Calculated properties

* Pb4SSeTe2 (space group Cm, No. 8), (010) slab, 8.8 Å thick: sX-LDA valence band maximum below the vacuum level 5.02 eV
* Cd5S2Se3 (space group R3m), (11-20) surface, 8.5 Å film: rev-vdW-DF2 valence band maximum below the vacuum level 5.90 eV
* ZnNaKSe2 (space group C2/c, No. 15), (001) slab, 8.1 Å thick: r²SCAN valence band maximum below the vacuum level 4.80 eV
* Pb3MgS2Se2 (space group R3m, No. 160), (11-20) slab, 8.2 Å thick: r²SCAN valence band maximum below the vacuum level 5.04 eV
* InAuTe2 (space group P2_1, No. 4), (100) slab, 13.7 Å thick: HSE06 valence band maximum below the vacuum level 5.49 eV
* CsZnAs (space group C2/m), (010) surface, 10.4 Å film: HSE12s valence band maximum below the vacuum level 3.64 eV
* Ge2O3, selenium substitutional on oxygen (Se_O) in a sheet, substituted fraction x = 1/18: r²SCAN (remark: doubtful) valence band maximum below the vacuum level 6.01 eV
* SnMgBaAs2 (space group Cmc2_1, No. 36), (100) slab, 9.1 Å thick: r²SCAN valence band maximum below the vacuum level 3.19 eV
* Ta2MnF12, two-dimensional crystal: r2SCAN+rVV10 valence band maximum below the vacuum level 7.42 eV
* RbBrF2 (space group R-3m, No. 166), (11-20) slab, 4.6 Å thick: optB88-vdW valence band maximum below the vacuum level 6.62 eV
* ZnB2C8N8 (space group P-3m1, No. 164), two-dimensional crystal, layer count 2: HSE06+D3 valence band maximum below the vacuum level 10.81 eV
* Cd5Se2Te3 (space group Imm2, No. 44), (100) slab, 4.5 Å thick: GGA-PBEsol valence band maximum below the vacuum level 5.51 eV